DFT results

Task: estimate the RPBE//rev-vdW-DF2 result for the TiSi (201) surface in Pnma, orthorhombic (outer planes as cut: TiSi/Ti/Ti/TiSi at depths of 0.0/0.6/0.7/1.3 Å, axes: 6.5 × 3.6 × 5.0 Å) (remark: not checked against measurements).
Answer: work function 3.85 eV

Task: estimate the optB88-vdW//rev-vdW-DF2 result for the reaction CH2NCH* → CH2N* + CH* on Ru/Si-terminated CsCl-type RuSi(110) (remark: not checked against measurements).
Answer: reaction energy (each species adsorbed separately) -0.45 eV

Q: What does HSE06 on r²SCAN+rVV10 geometries give for Ce:ZrO2 in the antipolar Pbca phase, 6.25 cation% Ce (coherent with the (001) plane of the polar phase at 0% biaxial strain, in its own most stable orientation, one SQS supercell (Zr30Ce2O64)) (remark: not checked against measurements)?
A: The highest filled level relative to the polar Pca21 film's (aligned at the anions) is -0.12 eV and the lowest empty level relative to the polar Pca21 film's (aligned at the anions) is 0.04 eV.

Q: What does scalar-relativistic r²SCAN give for an isolated system of one neutral vanadium atom and one neutral copper atom (lowest-energy state found, μ > 0 for Cu(δ+) polarity)?
A: The dipole moment (1.8 Å apart) is -1.29 D and the dipole moment (2 Å apart) is -1.30 D.